Calculated properties

DFT (PBE) predicts that Sr2HfRuO6 (P4/mmm) (at a pressure of 10 GPa) has a density of states within about 0.2 eV of the Fermi energy of 0.439 states/eV per atom.
LAK predicts that NiAl2 (Immm) (strained +3.6% in shear between [010] and [001]) has a density of states within about 0.2 eV of the Fermi energy of 0.266 states/eV per atom and a mean Fermi speed of 7.465 10⁵ m/s.
DFT (PBEsol) gives MgSn3 (Cmmm) (in the unit cell of MgIn3) (remark: doubtful: the k-mesh, or the interpolation on it, may be too coarse) a density of states within about 0.2 eV of the Fermi energy of 0.526 states/eV per atom and a mean Fermi speed of 8.740 10⁵ m/s.
DFT (PBE) gives ordered W0.25Mo0.75 (P2/m) (biaxially strained by +0.75% in the (001) plane) a density of states within about 0.2 eV of the Fermi energy of 0.589 states/eV per atom.
LAK gives ordered Ta0.25Nb0.75N (R-3m) (at a pressure of 1.5 GPa) a density of states within about 0.2 eV of the Fermi energy of 0.438 states/eV per atom.
vdW-DF-C09 predicts that ordered Si0.5Sn0.5 (Cm) (remark: doubtful) has a density of states within about 0.2 eV of the Fermi energy of 0.061 states/eV per atom.
DFT (PBE) gives SrNi2As2 (P4/nmm) a density of states within about 0.2 eV of the Fermi energy of 0.654 states/eV per atom.
WC gives HfNbN2 (P3m1) (in the unit cell of TaNbN2) a density of states within about 0.2 eV of the Fermi energy of 0.718 states/eV per atom and a mean Fermi speed of 2.999 10⁵ m/s.
rev-vdW-DF2 predicts that NbMoS4 (P-6m2) has a density of states within about 0.2 eV of the Fermi energy of 0.434 states/eV per atom.
DFT (PBE) gives Ta2N (P63/mmc) a density of states within about 0.2 eV of the Fermi energy of 0.508 states/eV per atom.
r²SCAN+D3(BJ) predicts that SiWO4 (Cmmm) has a density of states within about 0.2 eV of the Fermi energy of 0.173 states/eV per atom.
DFT-LDA gives ordered Hf1.5Zr1.5CN (Pm) a density of states within about 0.2 eV of the Fermi energy of 0.607 states/eV per atom.